Calculated properties

| formula | space group | case | functional | remark | result |
|---|---|---|---|---|---|
| V3WCo4Ge4 | Pm | - | HSE06 | - | enthalpy of formation -0.07 eV/atom |
| Sc3GaO6 | R-3 | Zn substituting for Ga (site 1 of 2), 1 in 4 | PBEsol | - | substitutional energy 3.16 eV |
| BaSr2CrF8 | #2 | (110) facet, 3.5 Å slab | r²SCAN+rVV10 | - | surface energy 0.46 J/m² |
| Fe3Al2Si3 | P-1 | Te substituting for Al (13-fold site), 1 in 8 | PBEsol+U | - | total magnetization of the cell 15 μB; largest local magnetic moment (spin contribution) 1.882 μB |
| Cu2HfS3 | #12 | (110) facet, 3.6 Å slab | r2SCAN | - | theoretical energy gap 1.39 eV |
| Bi2O2Se | #139 | Ga_Bi center, 1 of 10 replaced | r2SCAN | - | a-axis length 3.877 angstrom; lattice constant c 12.30 angstrom; mean distance between the dopant and its 4 nearest neighbours 1.895 angstrom; ΔV_atom/V_atom -0.651 % |
| NaSrLaF6 | P3 | neutral H interstitial, 27-atom cell | PBEsol | - | largest displacement of a host atom 0.318 angstrom |
| TaMo3S4Se4 | - | P_S center (site 2 of 4) in a sheet, 1 of 12 replaced | vdW-DF-C09 | doubtful: it includes the strain energy of another functional's geometry | substitutional energy 2.18 eV |
| cubic ZrN | - | Li_Zr center, with 12.5% lithium | LDA | - | mean density of states in a window of roughly ±0.4 eV centred on E_F 0.255 states/eV per atom |
| Rb2TiF5 | #71 | - | PBEsol | - | mean density of states in a window of roughly ±0.4 eV centred on E_F 0.383 states/eV per atom; spin polarisation near the Fermi level 97.54 %; largest local magnetic moment (spin contribution) 0.695 μB |
| Ba3Zn2P4 | C2/m | Ag substituting for Zn, 1 in 8 | r2SCAN | - | substitutional energy 0.78 eV |
| La2Pt4Ga3Si | P-4m2 | neutral Pt-on-Ga antisite (5-fold site), 30-atom cell | mBEEF | - | mean density of states in a window of roughly ±0.4 eV centred on E_F 0.534 states/eV per atom |
| CsAlSe2 | #40 | (110) facet, 13.8 Å slab | N12-SX | - | VBM depth below vacuum 5.43 eV |
| BaFeN3 | #2 | neutral v_N center (site 1 of 3), 30 atoms per supercell | PBEsol | - | average outward movement of the atoms coordinating the defect site 0.525 angstrom; largest displacement of a host atom 1.654 angstrom |
| CaCo4In6 | I-42m | (001) surface, 4.8 Å film | HSE06 | - | mean density of states in a window of roughly ±0.2 eV centred on E_F 0.319 states/eV per atom; spin polarisation near the Fermi level 33.73 %; largest local magnetic moment (spin contribution) 1.887 μB |
| LaFeF6 | #225 | (001) facet, 12.8 Å slab | EV93 | doubtful | workfunction 5.95 eV |
| Cr2Co2C | #12 | - | r2SCAN | - | magnetic moment per atom 0.87 Bohr magnetons per atom |
| K2LiCrF6 | #225 | Zn_Cr center, 1 of 4 replaced | OFR2 | - | total magnetization of the cell 8 μB; largest local magnetic moment (spin contribution) 2.499 μB |
| Au6CuSn12 | R-3 | (11-20) surface, 12.1 Å film | PBEsol | - | mean density of states in a window of roughly ±0.2 eV centred on E_F 0.466 states/eV per atom |
| Sr2Rh3Pt | #166 | neutral Rh_Pt center, 24 atoms per supercell | vdW-DF-cx | - | mean density of states in a window of roughly ±0.4 eV centred on E_F 1.061 states/eV per atom |
| Nb7Ir6 | #166 | - | PET-OMAD-S (machine-learned potential) | - | VRH shear modulus G 102.1 GPa; VRH-averaged elastic modulus E 269.0 GPa; elastic stiffness c11 415.1 GPa; elastic stiffness c12 163.2 GPa; elastic stiffness c13 161.6 GPa; elastic stiffness c33 409.6 GPa |
| Pt2Cu2Al | R-3m | neutral Al vacancy, 35-atom cell | LDA | - | mean density of states in a window of roughly ±0.4 eV centred on E_F 0.573 states/eV per atom |
| Zr3Pd4Ge2Si2 | #12 | neutral v_Zr center (6-fold site), pure-element reservoirs, 33-atom supercell | MACE-MPA-0 (machine-learned potential) | - | formation energy 2.72 eV |
| Y3Pd2Cu | #164 | - | r2SCAN | - | a-axis length 4.931 angstrom; lattice constant c 12.11 angstrom |